* one Ti atom on free-standing monolayer h-BN with a 21.8° tilt boundary of pentagons and heptagons, with N-N bonds: RPBE on r²SCAN+rVV10 geometries (remark: the same calculation in r2SCAN+rVV10 missed its lab check; a lower path may be missing; the highest hop lies on one face, not in the crossing) transition-state energy relative to the isolated atom, for passage through the sheet 0.44 eV, transition-state energy for passing through the sheet, relative to an adatom on the pristine sheet 0.81 eV